Compound & System & Method & Remark & r(Si_attacked–C_leaving) [Å] & Distance between the attacked Si and the Br of the molecule [Å] & Distance between the attacking molecule's bromine and the transferring hydrogen [Å] & Distance of the transferred hydrogen atom from the leaving carbon atom [Å] \\
\hline
amorphous silicon oxycarbide with 9% C and no H (modelled as Si42C10O64) & reaction Si-C + HBr → Si-Br + H-C of one molecule with one Si-C bond, at one 1.88 Å bond picked for a low transition state, with the attacked Si bonded to 2 O and 2 C, and the leaving C to 4 Si at angles of 87°, 109° and 139° to the bond, at the transition state & r²SCAN+rVV10 & the glass is a bond-switching model & 2.38 & 2.88 & 2.05 & 1.15 \\